DFT results

When HfZr5Al2N2 (space group Amm2) is calculated with MS-PBEl, the E_f is -0.98 eV atom⁻¹.
When the Nb_Ti defect (site 2 of 3) in MgTi5Ni6 (space group C2/m) (1 in 10) is calculated with r2SCAN, the mean density of states in a window of roughly ±0.4 eV centred on EF is 0.884 states/eV per atom.
When a (110)-oriented surface of Ta4Al5 (space group I4/mmm) (12.5 Å film) is calculated with r2SCAN+SOC, the surface energy per unit area is 2.55 J m⁻².
When the Ge_Sb defect (site 2 of 2) in Y5ScSb6 (space group C2/m) (1 in 18) is calculated with BEEF-vdW (remark: doubtful: it includes the strain energy of another functional's geometry), the ΔE_sub is 0.91 eV.
When the Lu_Ba defect (next to 12 Ba) in ordered Ba0.75Sr0.25 (space group P-6m2) (1 in 27) is calculated with r2SCAN, the lattice constant a is 4.411 Å, the unit cell dimension c is 14.59 Å, the ⟨dNN⟩ (dopant site, 12-fold coordination) is 4.300 Å and the lattice volume change on a per-atom basis is -2.925 %.
When a (001)-oriented surface of Sr2Pb (space group Pnma) (10.1 Å film) is calculated with HSE06, the VBM depth below vacuum is 2.71 eV.
We ran HSE03 on a (100)-oriented surface of PtAgCu2 (space group I4/mmm) (8.0 Å film) and found that its computed bandgap energy is 0.00 eV.
When the Al_Mn defect in MnGa4 (space group Im-3m) (1 in 8) is calculated with r2SCAN, the ΔE_sub is 2.92 eV.
When Co substituting for Zr in rock-salt ZrC (space group Fm-3m) (1 in 16) is calculated with HSE06 (remark: doubtful: it includes the strain energy of another functional's geometry), the ΔE_sub is 6.16 eV.
When the N_C defect (site 1 of 2) in Zr5C4O (space group C2/m) (1 in 12) is calculated with PBEsol, the mean density of states in a window of roughly ±0.4 eV centred on EF is 0.298 states/eV per atom.
We ran HISS on the (100) surface of Pt4Zn3Ga (space group I4/mmm) (4.0 Å film) and found that its vacuum work function is 4.87 eV.
We ran r2SCAN+D3(BJ) on a neutral W vacancy (next to 4 S and 2 Se) in TaW3S7Se (space group Pm) (24-atom cell) and found that its mean density of states in a window of roughly ±0.4 eV centred on EF is 0.360 states/eV per atom.